Calculated properties

surface reaction Hf(NH2)Cl4(ads) → Hf(HCl)(NH)Cl3(ads) on HfN(100) with Hf/N termination by harmonic transition-state theory on r²SCAN+rVV10//rev-vdW-DF2 (remark: the same calculation in rev-vdW-DF2 missed its lab check on barriers; no saddle was found on the path) → 200 °C forward rate constant, log10(k/s⁻¹) -5.0, 300 °C forward rate constant, log10(k/s⁻¹) -1.5, 400 °C forward rate constant, log10(k/s⁻¹) 0.9
amorphous InGaZnO4, O atom (bonded to 3 In and 1 Zn; 2.33 Å from the defect) at an O vacancy holding one H (charge -1; as H on metal; the missing O was bonded to 3 In; nearest metals In at 1.7 Å, In at 1.8 Å, In at 2.2 Å, Zn at 3.1 Å and In at 3.2 Å) by r2SCAN (remark: not checked against measurements; a learned potential made the glass; it may ionize in a larger cell; metals trap two of the electrons, and in HSE06 such forms are almost never as stable as charge +1; without the cell's charged background, about 0.2 eV higher per unit of positive charge; with the core hole its sign may differ) → initial-state chemical shift of the O 1s binding energy from its mean in the defect-free film -0.04 eV, O 1s binding energy shift in the initial-state approximation, relative to the same atom without the defect -0.15 eV
K at an Pd site in a-Pd80Si20, unweighted average over sites by RPBE on r²SCAN geometries (remark: not checked against measurements; a learned potential made the glass; some hops differ from the host atom's; only 1 site gave a value; sites were chosen for an easy hop of the host's atom) → energy gained on bringing a Pd vacancy from far away to a neighbouring site 0.78 eV
a-InZnO (In:Zn = 2:1), O atom (bonded to 3 In at 2.05 to 2.17 Å), pristine, quenched model 4 by r2SCAN (remark: such values missed their lab check; a learned potential made the glass) → nuclear quadrupole coupling constant C_Q of ¹⁷O 5.12 MHz, asymmetry parameter η of the electric field gradient tensor 0.25
diamond cubic Si [Fd-3m], Pt on Si's site next to interstitial Na, charge 0, spin 1/2, about C1 symmetry, nucleus: Si with 4 Si at 2.33 to 2.36 Å, 3.96 Å from the atom with the most spin by DD-PBE0 on HSE06 geometries (remark: the ground state is unsure; the isotropic part lacks core polarization) → isotropic hyperfine constant a(²⁹Si) -18.9 MHz, ²⁹Si dipolar hyperfine coupling T (A∥ = a_iso + 2T) -3.50 MHz
C [Fd-3m], Be on C's site next to O on C's site, net spin 1 μB at charge +1 and 0 μB at charge 0 by DD-r²SCAN (remark: from an extrapolated curve; such barriers missed their lab check, and real ones can be far lower) → classical barrier for hole capture at charge state 0 (configuration-coordinate diagram) 0.06 eV
clean alpha-Al2O3 (1-102), ordered monolayer of the sulfonic acid C4H10O3S (R-SO3H → RSO3* + H*, R = butyl, H* on a surface anion) by r²SCAN+rVV10 on rev-vdW-DF2 geometries (remark: this kind of calculation missed its lab check) → grafting density σ with the lower energy per molecule (tested at 2.74 and 4.11) 4.11 molecules/nm²
amorphous mixed oxide of indium, gallium and zinc in the atomic proportions 1:2:1, O atom (bonded to 1 Ga and 2 Zn; 2.95 Å from the defect) at interstitial H (charge -1; as a hydroxyl; nearest metals Zn at 2.3 Å, Zn at 2.4 Å, Zn at 2.6 Å, Ga at 2.8 Å and Ga at 3.5 Å) by HSE06 on r²SCAN geometries (remark: such values missed their lab check; a learned potential made the glass; metals trap two of the electrons, and in HSE06 such forms are almost never as stable as charge +1; includes a lasting rearrangement of the glass; the sign means little, as η is near 1) → nuclear quadrupole coupling constant C_Q of ¹⁷O 3.77 MHz
interstitial H near the interface of orthorhombic Hf0.5Zr0.5O2(100) on amorphous Al2O3, 1.4 Å into the amorphous Al2O3 from interface 1, bonded to 1 O at charge +1, bonded to 1 Hf + 1 Zr at charge -1, Fermi level at the VBM of orthorhombic Hf0.5Zr0.5O2, against H2 molecules by HISS (remark: one site in one model; the H stays a proton, with its electrons on the stack's own atoms; not checked against measurements) → formation energy of the 0 charge state 1.64 eV
surface step CHNH2* → NH2* + CH* on aluminum/copper-terminated η2-CuAl(001), cell axes b < c < a by RPBE//rev-vdW-DF2 → forward barrier E_a,fwd, referenced to the adsorbed reactant 1.00 eV
bare Cu(111) surface, surface Cu atom (bonded to 9 Cu, and to Al of the adsorbate; 0.1 Å above the adsorbate-free surface's top heavy atom) beside the adsorbed product of the step AlMe2(OiPr) → AlMe(OiPr)* + Me*, θ = 1.14 nm⁻² by PBEsol ΔSCF on r²SCAN+rVV10 geometries (remark: its lab check passed, but had no case like this; the product may have lower forms) → Cu 2p3/2 BE (vs. E_F, one-point calibration to experiment) 932.57 eV, Cu 2p3/2 core-level shift with respect to the substrate line -0.24 eV
Ge1 Te1 [R3m], polar rhombohedral structure, shear along [-12-10] on (10-11), other stresses fully relaxed by r2SCAN → E_strain at shear strain γ = 5.7% 10.6 meV atom⁻¹
gaseous Ru(OSi(OH)(OSiH3)2)Cp(CO)2 by ωB97X-D3(BJ) → dipole moment 5.22 D
a-GaZnO (Ga:Zn = 2:1), H atom (neighbours Ga at 1.67 Å (which has 4 O), Zn at 1.86 Å (4 O); nearest O at 2.43 and 2.50 Å) at an O vacancy holding one H (charge 0; as H on metal; the missing O was bonded to 2 Ga and 2 Zn; nearest metals Ga at 1.8 Å, Ga at 2.0 Å, Zn at 2.1 Å, Zn at 2.7 Å and Zn at 2.8 Å) by r2SCAN (remark: not checked against measurements; a learned potential made the glass; this form is never the stable one in HSE06) → ¹H Fermi contact hyperfine coupling 165 MHz, smallest-magnitude eigenvalue of the ¹H hyperfine matrix 161 MHz, ¹H A-tensor principal value (middle by absolute value) 164 MHz, principal ¹H hyperfine coupling constant of greatest magnitude 171 MHz
oxygen interstitial (O_i) in the vicinity of the monolayer MoS2/a-SiO2 interface, 0.1 Å into the monolayer MoS2 from interface 1, bonded to 1 S at charge 0, bonded to 1 S at charge -2 by HSE06+D3(BJ) (remark: one site in one model; includes a wider rearrangement of the stack; not converged with the cell's size; a charge may be bound only by the small cell; this method missed its lab check) → effective Hubbard correlation energy U of the defect at charge -1 0.16 eV
interstitial H in amorphous Al-Sn-Zn oxide (Al:Sn:Zn = 1:2:4), mean over sites by HSE06 (relaxed in HSE06) (remark: a learned potential made the glass; not checked against measurements; a larger cell would probably lower r2SCAN's barrier at some sites) → lowest saddle-point energy relative to the metal-bound H state for a single hop to a hydroxyl, q = -1 0.93 eV
W_Ni substitutional defect at the Σ5 (310)[001] symmetric tilt GB in NiSi2 (fluorite), 1 solute atom per 0.92 nm² by PBEsol (remark: not checked against measurements; may depend strongly on the coverage; the fracture surfaces are metastable; the cut leaves faces that lie above the crystal's plain ones) → free-surface minus interface segregation energy per solute atom (Rice-Wang, negative = embrittling), with the most stable site on either fracture surface -0.23 eV
product complex of the gas-phase ligand exchange Rh(hfac)(CO)2 + SiH2Cl2 → RhH(CO)2 + SiHCl2OC(CF3)(CHC(CF3)(O)), singlet; hfac: hexafluoroacetylacetonate by ωB97X-D3(BJ) → Rh–O separation for the bond that undergoes scission in the reaction 2.95 angstrom, Rh-O Mayer bond order (bond broken by the reaction) 0.03, Si–H separation for the bond that undergoes scission in the reaction 4.74 angstrom, Si-H Mayer bond order (bond broken by the reaction) 0.00, d(Rh–H) for the bond formed by the reaction 1.60 angstrom, Mayer bond order (MBO) of the Rh–H bond created during the reaction 0.82
a-GaZnO (Ga:Zn = 1:2), O atom (neighbours Ga at 1.87 Å (which has 3 O), Zn at 1.92 Å (4 O), Zn at 2.02 Å (4 O), Zn at 2.17 Å (5 O); 3.15 Å from the defect) at an O vacancy holding one H (charge 0; as H on metal; the missing O was bonded to 2 Ga and 1 Zn; nearest metals Ga at 1.7 Å, Ga at 2.0 Å, Zn at 2.1 Å, Zn at 2.5 Å and Zn at 3.4 Å) by LAK on r²SCAN geometries (remark: a learned potential made the glass; this form is never the stable one in HSE06) → integrated s spin density within the atom's PAW sphere 0.005 electrons, p-orbital spin population in the atom's PAW sphere 0.045 electrons
the reactant complex of the gas-phase abstraction TiF4 + GeH3 → TiF3 + GeH3F, doublet by PW6B95-D3(BJ)//ωB97X-D3(BJ) (remark: not checked against measurements) → ΔH(298 K) relative to separated reactants -8.6 kJ mol⁻¹
gaseous Ru(CO)(PF3), name: carbonyl(trifluorophosphine)ruthenium by binary-encounter-Bethe (BEB) theory on G0W0 levels//ωB97X-D3(BJ) (remark: not checked against measurements; a ground state's spin is unsure) → peak total electron-impact ionisation cross-section 16.3 Å², peak position of the electron-impact ionization cross section 89 eV
IrO(acac) adsorbed on the Ir(100) surface, acac: acetylacetonate by rev-vdW-DF2 → net Bader charge of the adsorbate -1.01 e, ΔΦ_ads at an area of 1.19 nm² per adsorbate -0.82 eV, wavenumber of the stiffest harmonic adsorbate mode 3064 cm⁻¹
diamond-structure Ge (Fd-3m) in which Cd replaces 1.56% of the atoms (N_Cd = 6.8×10²⁰ cm⁻³), periodic arrangement of neutral dopant atoms, undoped bulk r2SCAN cell dimensions, without spin-orbit coupling, E_CBM evaluated at L by LAK on r²SCAN geometries (remark: not checked against measurements; the band is ill-defined at some k-points; the Fermi level is uncertain) → height of the valence-band maximum (VBM) above the Fermi energy 0.405 eV, depth of E_F below the CB edge 0.922 eV
baddeleyite (ZrO2), W replacing Zr (W_Zr), charge +1, spin 1/2, about C1 symmetry, nucleus: O with 1 W at 2.04 Å and 3 Zr at 2.19 to 2.33 Å, 2.04 Å from the atom with the most spin by DD-PBE0 on HSE06 geometries → a_iso(¹⁷O) 1.01 MHz, electron–nuclear dipolar coupling constant T for ¹⁷O (A∥ = A_iso + 2T) -3.46 MHz, ¹⁷O quadrupole coupling constant -2.29 MHz, site spin magnetisation (Voronoi-cell integration) 0.024 electrons